Computed values

compound	space group	functional	result
Ba2ZnIn4Al3	P-4m2	r²SCAN	interband contribution to ε2 at 3 eV 17; interband contribution to ε2 at 5 eV 4.3
Ba2Pd2Ag	Immm	r²SCAN	interband contribution to ε2 at 0.5 eV 20; interband contribution to ε2 at 0.75 eV 27; interband contribution to ε2 at 1 eV 22; interband contribution to ε2 at 1.25 eV 13; interband contribution to ε2 at 1.5 eV 11; interband contribution to ε2 at 2 eV 13